First-principles data

DFT (r2SCAN) run on InZnAu6Sc8 [C2/m] finished: E_f = -0.78 eV atom⁻¹
vdW-DF2 run on MoTi5 [Amm2] (remark: doubtful: it includes the strain energy of another functional's geometry) finished: E_f = 0.02 eV atom⁻¹
hybrid DFT (HSE06) run on RhNaS2 [P-3m1] finished: E_f = -0.98 eV atom⁻¹
N12 run on Al2In2PSb3 [P-4m2] finished: E_f = -0.04 eV atom⁻¹
PET-OMat-S (machine-learned potential) run on TaIr2Al5 [I4/mmm] finished: E_f = -0.58 eV atom⁻¹
DFT (r2SCAN) run on RhZnSi2 [P4/nmm] finished: E_f = -0.29 eV atom⁻¹
SCAN run on Al4Cu2AgIr [P3m1] (remark: doubtful: it includes the strain energy of another functional's geometry) finished: E_f = -0.49 eV atom⁻¹
DFT (r2SCAN) run on W5CoTa4 [P4/mmm] finished: E_f = 0.00 eV atom⁻¹
PET-MAD-S 1.6 (machine-learned potential) run on TiZrHfN3 [P2_1/m] finished: E_f = -1.94 eV atom⁻¹
DFT (LDA) run on GaCo4Mg3 [P4/mmm] (remark: doubtful: it includes the strain energy of another functional's geometry) finished: E_f = 0.04 eV atom⁻¹
SCAN run on TaWNiAl5 [Pmm2] (remark: doubtful: it includes the strain energy of another functional's geometry) finished: E_f = -0.27 eV atom⁻¹
DFT (PBEsol) run on CoCu [Pmma] finished: E_f = 0.17 eV atom⁻¹